Computed values

Sr$_{3}$SeS$_{2}$ in P$\bar{3}$m1 by r²SCAN+rVV10 -> effective hole mass parallel to the ab plane 0.86 m0, hole mass parallel to the c-axis 1.3 m0
Cs$_{3}$TiCl$_{7}$ (cesium titanium chloride) in P4/mbm by r²SCAN+rVV10 -> effective hole mass parallel to the ab plane 5.3 m0, hole mass parallel to the c-axis 3.1 m0
C$_{7}$H$_{7}$ClO$_{4}$ in P$\bar{1}$ by r²SCAN+rVV10 -> hole mass 3° off the a-axis 1.9 m0, hole effective mass at 4° from the b axis 16 m0
NbBO$_{4}$ in I4$_{1}$/amd by DFT (r2SCAN) -> effective hole mass parallel to the ab plane 1.6 m0, hole mass parallel to the c-axis 4.3 m0
LuAlO$_{3}$ (lutetium aluminum oxide) in Cmcm by DFT (r2SCAN) -> hole mass parallel to the c-axis 0.90 m0, m$_{h}$* along b 1.5 m0, hole mass along the a-axis 1.6 m0
CaLaAuSe$_{3}$ (calcium lanthanum gold selenide) in Cmcm by r²SCAN+rVV10 -> hole mass parallel to the c-axis 0.60 m0, hole mass along the a-axis 1.1 m0, m$_{h}$* along b 2.0 m0
Li$_{3}$Ce$_{2}$TiSe$_{6}$ (lithium cerium titanium selenide) in C2/m by DFT (r2SCAN) -> m$_{h}$* along b 18 m0
Li2S5O16 in C2/c by DFT (r2SCAN) -> hole mass parallel to the c-axis 36 m0
Rb$_{2}$HoGaI$_{6}$ (rubidium holmium gallium iodide) in R$\bar{3}$ by r²SCAN+rVV10 -> effective hole mass parallel to the ab plane 1.2 m0, hole mass parallel to the c-axis 1.3 m0
ZnH$_{2}$Cl$_{2}$ in P4$_{2}$/mmc by r²SCAN+rVV10 -> effective hole mass parallel to the ab plane 1.9 m0
MnIn$_{2}$TiO$_{6}$ (manganese indium titanium oxide) in R3 by r²SCAN+U -> effective hole mass parallel to the ab plane 2.2 m0, hole mass parallel to the c-axis 1.7 m0
KMn(HSO$_{4}$)(SO$_{4}$)·2H$_{2}$O in P1 by r²SCAN+U -> hole effective mass m$_{h}$* at 25° to the [1$\bar{1}$$\bar{1}$] axis 6.5 m0, hole effective mass m$_{h}$* at 23° to the [111] axis 23 m0